Simulation summary

GGA-PBEsol predicts that ordered Mg₀.₈Zn₀.₂Rh (P4/mmm) has a DOS near EF (about ±0.2 eV) of 0.701 states/eV per atom, a Voigt–Reuss–Hill shear modulus of 67.34 GPa, a Young's modulus E in the Hill approximation of 173.6 GPa, an elastic tensor component C11 of 199.7 GPa, an elastic tensor component C12 of 110.0 GPa and an elastic tensor component C13 of 105.8 GPa.
r²SCAN gives the (100) surface of Ga5P4Sb (I-4) (8.8 Å film) a valence band maximum below the vacuum level of 4.94 eV.
r2SCAN+D3(BJ) gives a 2D slab of Se5 Ta1 Te1 Zr2 (Cm) (1 layer) (remark: doubtful) an electron work function of 5.01 eV.
GGA-PBEsol gives a (010) slab of Co2 Ge3 (about 10 Å thick, with Al for the outermost Ge) a mean NN distance of 2.239 Å, a thickness between the outermost atoms of 7.479 Å and a separation between a replacement atom and the closest atom in the rest of the thin film of 2.293 Å.
GGA-PBEsol predicts that Sn at the Ga position (next to 8 Ga and 4 Hf) in ordered Hf₀.₅Zr₀.₅Ga₃ (P4/mmm) (1 in 24) has a DOS near EF (about ±0.4 eV) of 0.435 states/eV per atom.
r²SCAN predicts that the (110) surface of Al1 La1 Mg1 Ni1 (Cmc2₁) (4.0 Å film) has a mean NN distance of 2.461 Å, a slab thickness between the outermost nuclei of 3.056 Å and a shortest interatomic distance of 2.348 Å.
r²SCAN predicts that In at the Cd position in Cd2 Hg1 S2 Te1 (I-4m2) (1 in 10) (remark: doubtful: the k-mesh, or the interpolation on it, may be too coarse) has a mean dopant-site bond length (CN = 4) of 2.694 Å.
HSE03 gives Mo2 Ta1 W2 (R-3m) a DOS near EF (about ±0.2 eV) of 0.370 states/eV per atom.
r²SCAN predicts that the (10-11) surface of FePt4 (R-3m) (7.1 Å film) has a magnetic moment of 0.67 μ_B/atom.
r²SCAN gives neutral antisite Ga on the As sublattice (site 2 of 6) in As6 Ga4 In3 P1 (P1) (28-atom cell, from the pure elements) a formation energy of 2.14 eV.
MACE-MPA-0 (machine-learned potential) predicts that La at the Sr position in Mg11 Pt1 Sr1 (C2/m) (1 in 4) has a substitutional energy of -0.35 eV.
HSE06 gives Si at the As position (site 2 of 2) in As4 In7 Sb3 (R3) (1 in 8) a substitutional energy of 1.80 eV.